Relaxed structures from a DFT study of atomic Si adsorbed on Co/Si-terminated CoSi(100) precovered with 13.7 Si per nm²

They can include metastable forms and reference structures, such as a clean host or a free molecule. Learned potentials proposed many of the starting structures, and made any amorphous part.

A slab (Co48Si65), relaxed in rev-vdW-DF2 with the first 48 atoms held:
113
Lattice="12.4992 0 0 -3.1248 9.3744 0 0 0 25" pbc="T T F"
Co 0 2.219 6
Co 6.25 2.219 6
Co 3.125 5.344 6
Co 9.374 5.344 6
Co 0 8.469 6
Co 6.25 8.469 6
Si 0.983 0 6.055
Si 7.232 0 6.055
Si 4.107 3.125 6.055
Si 10.357 3.125 6.055
Si 0.983 6.25 6.055
Si 7.232 6.25 6.055
Si 4.687 0.58 6.874
Si 10.937 0.58 6.874
Co 2.468 1.562 6.929
Co 8.718 1.562 6.929
Si 1.562 3.704 6.874
Si 7.812 3.704 6.874
Co -0.657 4.687 6.929
Co 5.593 4.687 6.929
Si -1.562 6.829 6.874
Si 4.687 6.829 6.874
Co 2.468 7.812 6.929
Co 8.718 7.812 6.929
Co 4.687 2.468 8.21
Co 10.937 2.468 8.21
Co 1.562 5.593 8.21
Co 7.812 5.593 8.21
Co -1.562 8.718 8.21
Co 4.687 8.718 8.21
Si 0.58 1.562 8.264
Si 6.829 1.562 8.264
Si 3.704 4.687 8.264
Si 9.954 4.687 8.264
Si 0.58 7.812 8.264
Si 6.829 7.812 8.264
Co 5.344 0 9.139
Co 11.594 0 9.139
Si 3.125 0.983 9.084
Si 9.374 0.983 9.084
Co 2.219 3.125 9.139
Co 8.469 3.125 9.139
Si 0 4.107 9.084
Si 6.25 4.107 9.084
Co -0.906 6.25 9.139
Co 5.344 6.25 9.139
Si 3.125 7.232 9.084
Si 9.374 7.232 9.084
Co 0.009 2.211 10.408
Co 6.252 2.213 10.431
Co 3.116 5.346 10.413
Co 9.384 5.332 10.42
Co -0.001 8.466 10.435
Co 6.24 8.461 10.432
Si 0.985 0.008 10.504
Si 7.233 0.009 10.516
Si 4.116 3.115 10.475
Si 10.363 3.128 10.483
Si 7.237 6.244 10.471
Si 0.976 6.252 10.485
Si 4.689 0.586 11.291
Si 10.937 0.584 11.268
Si 1.543 3.692 11.281
Si 7.815 3.685 11.296
Co -0.648 4.697 11.341
Co 5.609 4.691 11.33
Si -1.573 6.844 11.291
Si 4.689 6.862 11.292
Co 2.491 7.808 11.328
Co 8.731 7.798 11.306
Co 2.472 1.565 11.355
Co 8.695 1.568 11.382
Co 10.952 2.46 12.598
Si 3.719 4.702 12.605
Co 1.542 5.525 12.644
Co 7.863 5.523 12.623
Co 4.739 2.482 12.677
Si 0.605 7.761 12.745
Si 6.853 7.769 12.737
Co -1.533 8.744 12.701
Si 0.583 1.596 12.786
Si 10.002 4.631 12.756
Co 4.719 8.755 12.76
Si 6.866 1.583 12.861
Co 8.495 9.271 13.433
Si 3.18 0.909 13.497
Si 9.495 0.914 13.485
Si 6.267 4.103 13.526
Co -0.956 6.276 13.499
Co 5.298 6.268 13.523
Si 9.349 7.14 13.468
Si 3.112 7.175 13.475
Co 2.214 9.286 13.485
Co 2.202 3.124 13.577
Si -0.033 4.08 13.58
Co 8.45 3.118 13.728
Si 4.13 3.131 14.784
Si 2.63 5.203 14.863
Si 8.424 5.215 14.942
Si 0.569 0.059 15.152
Si -0.839 7.775 15.234
Si 5.475 7.791 15.224
Si 3.617 9.308 15.261
Si 7.431 9.256 15.524
Si 9.732 2.164 15.645
Si 1.492 2.275 15.618
Si -1.748 5.597 15.631
Si 1.103 9.261 15.552
Si 7.4 2.208 15.684
Si 6.107 5.493 15.686
Si -0.712 3.451 15.806
Si 5.513 3.336 16.732
Si 3.567 1.774 16.927

A slab (Co48Si65), relaxed in rev-vdW-DF2 with the first 48 atoms held:
113
Lattice="12.4992 0 0 -3.1248 9.3744 0 0 0 25" pbc="T T F"
Co 0 2.219 6
Co 6.25 2.219 6
Co 3.125 5.344 6
Co 9.374 5.344 6
Co 0 8.469 6
Co 6.25 8.469 6
Si 0.983 0 6.055
Si 7.232 0 6.055
Si 4.107 3.125 6.055
Si 10.357 3.125 6.055
Si 0.983 6.25 6.055
Si 7.232 6.25 6.055
Si 4.687 0.58 6.874
Si 10.937 0.58 6.874
Co 2.468 1.562 6.929
Co 8.718 1.562 6.929
Si 1.562 3.704 6.874
Si 7.812 3.704 6.874
Co -0.657 4.687 6.929
Co 5.593 4.687 6.929
Si -1.562 6.829 6.874
Si 4.687 6.829 6.874
Co 2.468 7.812 6.929
Co 8.718 7.812 6.929
Co 4.687 2.468 8.21
Co 10.937 2.468 8.21
Co 1.562 5.593 8.21
Co 7.812 5.593 8.21
Co -1.562 8.718 8.21
Co 4.687 8.718 8.21
Si 0.58 1.562 8.264
Si 6.829 1.562 8.264
Si 3.704 4.687 8.264
Si 9.954 4.687 8.264
Si 0.58 7.812 8.264
Si 6.829 7.812 8.264
Co 5.344 0 9.139
Co 11.594 0 9.139
Si 3.125 0.983 9.084
Si 9.374 0.983 9.084
Co 2.219 3.125 9.139
Co 8.469 3.125 9.139
Si 0 4.107 9.084
Si 6.25 4.107 9.084
Co -0.906 6.25 9.139
Co 5.344 6.25 9.139
Si 3.125 7.232 9.084
Si 9.374 7.232 9.084
Co 0.016 2.221 10.409
Co 6.259 2.211 10.409
Co 3.128 5.338 10.436
Co 9.371 5.346 10.427
Co 0.007 8.455 10.438
Co 6.25 8.464 10.432
Si 0.995 0.009 10.494
Si 7.232 0 10.518
Si 4.118 3.131 10.482
Si 10.359 3.134 10.463
Si 0.985 6.249 10.472
Si 7.229 6.257 10.468
Si 4.713 0.563 11.278
Si 10.947 0.588 11.262
Si 1.575 3.686 11.282
Si 7.799 3.684 11.288
Co -0.67 4.71 11.347
Co 5.601 4.708 11.341
Si -1.559 6.843 11.314
Si 4.686 6.854 11.3
Co 8.756 7.808 11.319
Co 2.456 1.564 11.374
Co 8.691 1.574 11.367
Co 2.51 7.769 11.353
Co 4.718 2.456 12.589
Co 10.95 2.462 12.565
Co 1.524 5.498 12.628
Co 7.799 5.525 12.63
Si 9.965 4.666 12.703
Si 0.613 7.718 12.742
Si 6.876 7.797 12.72
Co -1.507 8.72 12.713
Co 4.736 8.75 12.742
Si 0.604 1.592 12.822
Si 3.739 4.676 12.759
Si 6.848 1.582 12.855
Si 3.271 0.885 13.443
Co 2.25 9.218 13.448
Co 8.505 9.309 13.444
Si 9.481 0.941 13.461
Si -0.015 3.974 13.472
Co 5.343 6.31 13.514
Si 9.323 7.155 13.491
Si 6.17 4.053 13.55
Co -0.981 6.228 13.648
Si 3.119 7.063 13.617
Co 2.266 3.109 13.653
Co 8.478 3.145 13.666
Si 1.942 5.189 14.893
Si 8.204 5.179 14.881
Si -0.914 8.155 15.043
Si 5.472 7.945 15.135
Si 6.746 0.024 15.224
Si 0.404 0.365 15.277
Si 9.843 2.512 15.49
Si 10.513 0.114 15.554
Si 3.541 2.176 15.565
Si -0.978 4.399 15.646
Si 1.185 9.279 15.562
Si 7.516 2.241 15.708
Si 6.027 5.684 15.743
Si 1.315 2.562 15.799
Si 5.492 3.446 15.849
Si 10.15 6.296 15.765
Si 0.914 4.557 17.061

A slab (Co48Si65), relaxed in rev-vdW-DF2 with the first 48 atoms held:
113
Lattice="12.4992 0 0 -3.1248 9.3744 0 0 0 25" pbc="T T F"
Co 0 2.219 6
Co 6.25 2.219 6
Co 3.125 5.344 6
Co 9.374 5.344 6
Co 0 8.469 6
Co 6.25 8.469 6
Si 0.983 0 6.055
Si 7.232 0 6.055
Si 4.107 3.125 6.055
Si 10.357 3.125 6.055
Si 0.983 6.25 6.055
Si 7.232 6.25 6.055
Si 4.687 0.58 6.874
Si 10.937 0.58 6.874
Co 2.468 1.562 6.929
Co 8.718 1.562 6.929
Si 1.562 3.704 6.874
Si 7.812 3.704 6.874
Co -0.657 4.687 6.929
Co 5.593 4.687 6.929
Si -1.562 6.829 6.874
Si 4.687 6.829 6.874
Co 2.468 7.812 6.929
Co 8.718 7.812 6.929
Co 4.687 2.468 8.21
Co 10.937 2.468 8.21
Co 1.562 5.593 8.21
Co 7.812 5.593 8.21
Co -1.562 8.718 8.21
Co 4.687 8.718 8.21
Si 0.58 1.562 8.264
Si 6.829 1.562 8.264
Si 3.704 4.687 8.264
Si 9.954 4.687 8.264
Si 0.58 7.812 8.264
Si 6.829 7.812 8.264
Co 5.344 0 9.139
Co 11.594 0 9.139
Si 3.125 0.983 9.084
Si 9.374 0.983 9.084
Co 2.219 3.125 9.139
Co 8.469 3.125 9.139
Si 0 4.107 9.084
Si 6.25 4.107 9.084
Co -0.906 6.25 9.139
Co 5.344 6.25 9.139
Si 3.125 7.232 9.084
Si 9.374 7.232 9.084
Co -0.003 2.213 10.427
Co 6.257 2.211 10.414
Co 3.135 5.33 10.423
Co 9.377 5.35 10.424
Co -0.005 8.465 10.429
Co 6.249 8.467 10.43
Si 0.982 0.015 10.511
Si 7.233 0.002 10.505
Si 4.114 3.126 10.493
Si 10.36 3.124 10.485
Si 0.988 6.247 10.454
Si 7.231 6.256 10.473
Si 4.702 0.575 11.273
Si 10.934 0.602 11.288
Si 1.568 3.671 11.28
Si 7.801 3.686 11.29
Co -0.655 4.699 11.333
Co 5.607 4.69 11.338
Si 4.686 6.832 11.291
Si -1.56 6.869 11.289
Co 2.5 7.778 11.32
Co 8.745 7.816 11.329
Co 2.449 1.561 11.388
Co 8.709 1.571 11.36
Co 4.718 2.456 12.62
Co 1.558 5.497 12.576
Co 7.831 5.528 12.627
Co 10.962 2.492 12.688
Si 9.991 4.714 12.681
Si 0.628 7.756 12.703
Si 6.844 7.776 12.716
Co 4.708 8.716 12.689
Si 6.849 1.579 12.813
Si 3.745 4.661 12.771
Co -1.531 8.752 12.76
Si 0.605 1.594 12.873
Co 2.249 9.227 13.432
Si 3.259 0.892 13.47
Si 9.408 0.919 13.482
Si 0.008 4.07 13.522
Co -0.934 6.282 13.51
Co 5.338 6.266 13.51
Si 3.12 7.072 13.545
Si 9.321 7.157 13.484
Co 8.444 9.3 13.462
Co 8.474 3.169 13.647
Si 6.199 4.059 13.555
Co 2.251 3.115 13.699
Si 10.446 3.045 14.92
Si 1.973 5.237 14.88
Si 8.3 5.21 14.915
Si -0.847 8.007 15.062
Si 5.442 7.791 15.192
Si 3.647 9.343 15.174
Si 0.391 0.085 15.266
Si 7.765 2.099 15.635
Si 3.522 2.262 15.565
Si -1.922 5.808 15.581
Si 1.174 9.308 15.55
Si 7.274 9.348 15.553
Si 1.222 2.3 15.761
Si 5.65 3.287 15.838
Si 6.067 5.569 15.765
Si -0.06 4.313 16.004
Si 9.828 1.881 16.937

A slab (Co48Si65), relaxed in rev-vdW-DF2 with the first 48 atoms held:
113
Lattice="12.4992 0 0 -3.1248 9.3744 0 0 0 25" pbc="T T F"
Co 0 2.219 6
Co 6.25 2.219 6
Co 3.125 5.344 6
Co 9.374 5.344 6
Co 0 8.469 6
Co 6.25 8.469 6
Si 0.983 0 6.055
Si 7.232 0 6.055
Si 4.107 3.125 6.055
Si 10.357 3.125 6.055
Si 0.983 6.25 6.055
Si 7.232 6.25 6.055
Si 4.687 0.58 6.874
Si 10.937 0.58 6.874
Co 2.468 1.562 6.929
Co 8.718 1.562 6.929
Si 1.562 3.704 6.874
Si 7.812 3.704 6.874
Co -0.657 4.687 6.929
Co 5.593 4.687 6.929
Si -1.562 6.829 6.874
Si 4.687 6.829 6.874
Co 2.468 7.812 6.929
Co 8.718 7.812 6.929
Co 4.687 2.468 8.21
Co 10.937 2.468 8.21
Co 1.562 5.593 8.21
Co 7.812 5.593 8.21
Co -1.562 8.718 8.21
Co 4.687 8.718 8.21
Si 0.58 1.562 8.264
Si 6.829 1.562 8.264
Si 3.704 4.687 8.264
Si 9.954 4.687 8.264
Si 0.58 7.812 8.264
Si 6.829 7.812 8.264
Co 5.344 0 9.139
Co 11.594 0 9.139
Si 3.125 0.983 9.084
Si 9.374 0.983 9.084
Co 2.219 3.125 9.139
Co 8.469 3.125 9.139
Si 0 4.107 9.084
Si 6.25 4.107 9.084
Co -0.906 6.25 9.139
Co 5.344 6.25 9.139
Si 3.125 7.232 9.084
Si 9.374 7.232 9.084
Co 0.005 2.218 10.411
Co 6.274 2.231 10.401
Co 3.134 5.345 10.434
Co 9.371 5.327 10.437
Co -0.015 8.457 10.427
Co 6.244 8.454 10.434
Si 0.979 0.007 10.507
Si 7.237 0.017 10.5
Si 4.122 3.143 10.457
Si 10.36 3.123 10.491
Si 0.984 6.248 10.482
Si 7.23 6.235 10.488
Si 4.684 0.591 11.241
Si 10.938 0.57 11.278
Co 2.44 1.583 11.338
Si 1.564 3.7 11.288
Si 7.815 3.682 11.308
Co -0.645 4.701 11.346
Si 4.684 6.85 11.311
Si -1.572 6.856 11.292
Co 2.494 7.814 11.306
Co 8.735 7.785 11.311
Co 8.695 1.564 11.381
Co 5.611 4.714 11.369
Co 4.711 2.457 12.538
Co 10.966 2.439 12.611
Co 1.541 5.523 12.639
Si 3.745 4.636 12.688
Si 10.006 4.625 12.737
Co 7.802 5.482 12.691
Si 6.843 7.731 12.745
Si 0.6 7.778 12.715
Co 4.723 8.742 12.718
Co -1.538 8.787 12.742
Si 0.596 1.614 12.815
Si 6.838 1.593 12.86
Si 3.217 0.959 13.431
Si 9.357 7.116 13.446
Co 8.471 9.239 13.447
Co 2.178 9.318 13.411
Si 9.475 0.883 13.48
Co -0.935 6.292 13.491
Si 3.042 7.224 13.476
Co 2.272 3.112 13.643
Si 6.182 3.989 13.598
Si 0.001 4.073 13.566
Co 5.27 6.292 13.629
Co 8.517 3.075 13.699
Si 2.762 5.254 14.84
Si 8.529 5.135 14.912
Si 0.639 0.151 15.076
Si -0.794 7.882 15.14
Si 5.13 8.032 15.101
Si 6.525 0.197 15.278
Si 4.196 0.044 15.548
Si 3.55 2.436 15.533
Si 7.533 9.251 15.539
Si 9.741 2.123 15.658
Si 1.233 2.392 15.69
Si 7.432 2.357 15.688
Si -1.772 5.748 15.666
Si 6.451 5.914 15.715
Si -0.85 3.565 15.753
Si 5.55 3.761 15.965
Si 6.429 7.858 17.09

A slab (Co48Si65), relaxed in rev-vdW-DF2 with the first 48 atoms held:
113
Lattice="12.4992 0 0 -3.1248 9.3744 0 0 0 25" pbc="T T F"
Co 0 2.219 6
Co 6.25 2.219 6
Co 3.125 5.344 6
Co 9.374 5.344 6
Co 0 8.469 6
Co 6.25 8.469 6
Si 0.983 0 6.055
Si 7.232 0 6.055
Si 4.107 3.125 6.055
Si 10.357 3.125 6.055
Si 0.983 6.25 6.055
Si 7.232 6.25 6.055
Si 4.687 0.58 6.874
Si 10.937 0.58 6.874
Co 2.468 1.562 6.929
Co 8.718 1.562 6.929
Si 1.562 3.704 6.874
Si 7.812 3.704 6.874
Co -0.657 4.687 6.929
Co 5.593 4.687 6.929
Si -1.562 6.829 6.874
Si 4.687 6.829 6.874
Co 2.468 7.812 6.929
Co 8.718 7.812 6.929
Co 4.687 2.468 8.21
Co 10.937 2.468 8.21
Co 1.562 5.593 8.21
Co 7.812 5.593 8.21
Co -1.562 8.718 8.21
Co 4.687 8.718 8.21
Si 0.58 1.562 8.264
Si 6.829 1.562 8.264
Si 3.704 4.687 8.264
Si 9.954 4.687 8.264
Si 0.58 7.812 8.264
Si 6.829 7.812 8.264
Co 5.344 0 9.139
Co 11.594 0 9.139
Si 3.125 0.983 9.084
Si 9.374 0.983 9.084
Co 2.219 3.125 9.139
Co 8.469 3.125 9.139
Si 0 4.107 9.084
Si 6.25 4.107 9.084
Co -0.906 6.25 9.139
Co 5.344 6.25 9.139
Si 3.125 7.232 9.084
Si 9.374 7.232 9.084
Co 0.015 2.22 10.405
Co 6.259 2.226 10.414
Co 3.124 5.338 10.44
Co 9.374 5.336 10.437
Co 6.246 8.445 10.425
Co -0.003 8.461 10.434
Si 0.989 0.012 10.504
Si 7.239 0.016 10.496
Si 4.115 3.146 10.493
Si 10.361 3.135 10.466
Si 0.983 6.244 10.477
Si 7.235 6.229 10.473
Si 4.698 0.597 11.261
Si 10.931 0.577 11.26
Si 1.569 3.689 11.294
Si 7.805 3.678 11.307
Co -0.644 4.707 11.339
Si 4.679 6.845 11.3
Si -1.565 6.854 11.298
Co 2.494 7.802 11.308
Co 8.758 7.795 11.312
Co 2.452 1.575 11.37
Co 8.692 1.573 11.364
Co 5.592 4.712 11.379
Co 4.718 2.476 12.615
Co 10.947 2.459 12.557
Si 6.87 7.733 12.648
Si 9.988 4.643 12.736
Co 1.557 5.5 12.674
Co 7.806 5.493 12.661
Si 0.612 7.761 12.723
Co 4.729 8.739 12.698
Co -1.521 8.762 12.732
Si 0.585 1.59 12.827
Si 3.725 4.657 12.797
Si 6.857 1.586 12.865
Si 3.244 0.908 13.445
Co 2.221 9.285 13.429
Co 8.459 9.29 13.423
Si 9.489 0.968 13.493
Si -0.065 3.986 13.497
Co -0.952 6.265 13.505
Si 3.071 7.155 13.46
Si 9.328 7.151 13.487
Si 6.2 4.038 13.597
Co 5.291 6.282 13.61
Co 2.258 3.068 13.697
Co 8.489 3.114 13.721
Si 8.365 5.236 14.926
Si 5.728 8.17 14.854
Si 1.803 5.052 14.962
Si -0.832 7.963 15.099
Si 0.491 0.112 15.152
Si 3.563 9.175 15.255
Si 1.14 9.32 15.549
Si 10.619 0.165 15.635
Si 3.512 2.261 15.578
Si 9.853 2.492 15.594
Si -1.925 5.906 15.641
Si 7.534 2.043 15.719
Si 3.778 6.464 15.676
Si 1.215 2.305 15.763
Si 6.07 5.634 15.799
Si 5.589 3.352 15.885
Si -0.388 4.067 15.862

A slab (Co48Si64), relaxed in rev-vdW-DF2 with the first 48 atoms held:
112
Lattice="12.4992 0 0 -3.1248 9.3744 0 0 0 25" pbc="T T F"
Co 0 2.219 6
Co 6.25 2.219 6
Co 3.125 5.344 6
Co 9.374 5.344 6
Co 0 8.469 6
Co 6.25 8.469 6
Si 0.983 0 6.055
Si 7.232 0 6.055
Si 4.107 3.125 6.055
Si 10.357 3.125 6.055
Si 0.983 6.25 6.055
Si 7.232 6.25 6.055
Si 4.687 0.58 6.874
Si 10.937 0.58 6.874
Co 2.468 1.562 6.929
Co 8.718 1.562 6.929
Si 1.562 3.704 6.874
Si 7.812 3.704 6.874
Co -0.657 4.687 6.929
Co 5.593 4.687 6.929
Si -1.562 6.829 6.874
Si 4.687 6.829 6.874
Co 2.468 7.812 6.929
Co 8.718 7.812 6.929
Co 4.687 2.468 8.21
Co 10.937 2.468 8.21
Co 1.562 5.593 8.21
Co 7.812 5.593 8.21
Co -1.562 8.718 8.21
Co 4.687 8.718 8.21
Si 0.58 1.562 8.264
Si 6.829 1.562 8.264
Si 3.704 4.687 8.264
Si 9.954 4.687 8.264
Si 0.58 7.812 8.264
Si 6.829 7.812 8.264
Co 5.344 0 9.139
Co 11.594 0 9.139
Si 3.125 0.983 9.084
Si 9.374 0.983 9.084
Co 2.219 3.125 9.139
Co 8.469 3.125 9.139
Si 0 4.107 9.084
Si 6.25 4.107 9.084
Co -0.906 6.25 9.139
Co 5.344 6.25 9.139
Si 3.125 7.232 9.084
Si 9.374 7.232 9.084
Co 0.014 2.222 10.409
Co 6.265 2.215 10.41
Co 3.122 5.334 10.431
Co 9.376 5.335 10.428
Co -0.007 8.461 10.428
Co 6.244 8.46 10.43
Si 0.983 0.015 10.51
Si 7.238 0.009 10.509
Si 4.118 3.12 10.468
Si 10.363 3.132 10.488
Si 0.978 6.243 10.485
Si 7.233 6.244 10.477
Si 4.694 0.58 11.268
Si 10.941 0.587 11.27
Si 1.558 3.689 11.299
Si 7.808 3.682 11.306
Co -0.652 4.702 11.347
Co 5.615 4.691 11.324
Si 4.682 6.841 11.298
Si -1.574 6.854 11.294
Co 2.489 7.803 11.306
Co 8.73 7.799 11.312
Co 2.451 1.576 11.364
Co 8.699 1.573 11.38
Co 4.719 2.462 12.588
Co 10.974 2.463 12.602
Co 1.533 5.511 12.648
Si 3.747 4.618 12.666
Co 7.806 5.505 12.651
Si 0.61 7.769 12.735
Si 6.835 7.763 12.744
Co 4.718 8.741 12.722
Co -1.534 8.768 12.72
Si 9.992 4.644 12.762
Si 0.61 1.606 12.877
Si 6.845 1.586 12.851
Co 2.225 9.277 13.447
Co 8.475 9.262 13.427
Si 3.237 0.921 13.463
Si 9.486 0.927 13.472
Co 5.28 6.246 13.534
Co -0.955 6.296 13.494
Si 9.338 7.132 13.46
Si 3.086 7.186 13.458
Si 6.183 4.028 13.569
Si -0.009 4.078 13.573
Co 2.293 3.108 13.684
Co 8.45 3.123 13.714
Si 2.78 5.236 14.827
Si 8.374 5.224 14.936
Si -0.846 7.906 15.141
Si 0.469 0.106 15.203
Si 5.439 7.788 15.241
Si 3.578 9.352 15.252
Si 7.375 9.263 15.51
Si 3.588 2.351 15.575
Si -1.834 5.732 15.615
Si 1.124 9.345 15.556
Si 9.644 2.156 15.655
Si 1.227 2.338 15.698
Si 7.319 2.28 15.661
Si -0.883 3.535 15.742
Si 6.076 5.508 15.684
Si 5.459 3.434 16.672
